AlCuCaBa [#160] | r2SCAN+rVV10 | reflectance at a wavelength of 450 nm 58 % | reflectance at a wavelength of 550 nm 68 % | reflectance at a wavelength of 633 nm 69 % | reflectance at a wavelength of 650 nm 69 %
AlWTa₆ [#200] | r2SCAN | reflectance at a wavelength of 450 nm 55 % | reflectance at a wavelength of 550 nm 58 % | reflectance at a wavelength of 633 nm 63 % | reflectance at a wavelength of 650 nm 64 %
ZnNi₂Co [#65] | r2SCAN | reflectance at a wavelength of 450 nm 59 % | reflectance at a wavelength of 550 nm 63 % | reflectance at a wavelength of 633 nm 65 % | reflectance at a wavelength of 650 nm 65 %
Zn₆AgNi₅ [#65] | r2SCAN | reflectance at a wavelength of 450 nm 41 % | reflectance at a wavelength of 550 nm 53 % | reflectance at a wavelength of 633 nm 60 % | reflectance at a wavelength of 650 nm 61 %
ZrSeCl [Pmmn] | r2SCAN+rVV10 | reflectance at a wavelength of 450 nm 21 % | reflectance at a wavelength of 550 nm 18 % | reflectance at a wavelength of 633 nm 39 % | reflectance at a wavelength of 650 nm 39 %
Sc3Cu2Ga [P-3m1] | r2SCAN | reflectance at a wavelength of 450 nm 39 % | reflectance at a wavelength of 550 nm 43 % | reflectance at a wavelength of 633 nm 45 % | reflectance at a wavelength of 650 nm 46 %
Zn₅Cu₅Ba₂ [#47] | r2SCAN | reflectance at a wavelength of 450 nm 58 % | reflectance at a wavelength of 550 nm 61 % | reflectance at a wavelength of 633 nm 71 % | reflectance at a wavelength of 650 nm 72 %
MgZrCu3 [Cmcm] | r2SCAN | reflectance at a wavelength of 450 nm 64 % | reflectance at a wavelength of 550 nm 63 % | reflectance at a wavelength of 633 nm 68 % | reflectance at a wavelength of 650 nm 69 %
Fe₃Ta₂Y [#123] | r2SCAN | reflectance at a wavelength of 450 nm 51 % | reflectance at a wavelength of 550 nm 52 % | reflectance at a wavelength of 633 nm 54 % | reflectance at a wavelength of 650 nm 54 %
SrCaPdAg [Amm2] | r2SCAN | reflectance at a wavelength of 450 nm 49 % | reflectance at a wavelength of 550 nm 58 % | reflectance at a wavelength of 633 nm 62 % | reflectance at a wavelength of 650 nm 62 %
La6ScSe8 [Fm-3m] | r2SCAN+rVV10 | reflectance at a wavelength of 450 nm 12 % | reflectance at a wavelength of 550 nm 15 % | reflectance at a wavelength of 633 nm 12 % | reflectance at a wavelength of 650 nm 11 %
Pt3In7 [Im-3m] | r2SCAN | reflectance at a wavelength of 450 nm 57 % | reflectance at a wavelength of 550 nm 60 % | reflectance at a wavelength of 633 nm 58 % | reflectance at a wavelength of 650 nm 59 %
MgZrRh [Pnma] | r2SCAN | reflectance at a wavelength of 450 nm 52 % | reflectance at a wavelength of 550 nm 54 % | reflectance at a wavelength of 633 nm 54 % | reflectance at a wavelength of 650 nm 54 %
CuNi₃ [#25] | r2SCAN | reflectance at a wavelength of 450 nm 62 % | reflectance at a wavelength of 550 nm 67 % | reflectance at a wavelength of 633 nm 70 % | reflectance at a wavelength of 650 nm 70 %
PaEuP₂ [#166] | r2SCAN | reflectance at a wavelength of 450 nm 40 % | reflectance at a wavelength of 550 nm 38 % | reflectance at a wavelength of 633 nm 36 % | reflectance at a wavelength of 650 nm 34 %
MoPt3Zn2 [P4/mmm] | r2SCAN | reflectance at a wavelength of 450 nm 58 % | reflectance at a wavelength of 550 nm 64 % | reflectance at a wavelength of 633 nm 61 % | reflectance at a wavelength of 650 nm 61 %